splitting of surface-bound CH3CH2I into surface-bound C2H5 and one I adatom on Ru(0001) with C6H5C2H5 preadsorbed at an areal density of 1.3 nm⁻², 1.59 nm² cell, PhEt: ethylbenzene
functional: harmonic transition-state theory on optB88-vdW//rev-vdW-DF2
remark: the same calculation in rev-vdW-DF2 missed its lab check on clean surfaces' barriers; any barrier to entering the layer is left out
log10 γ (reaction probability per gas-phase collision with the surface, no blocking by the layer, 300 °C): 0.0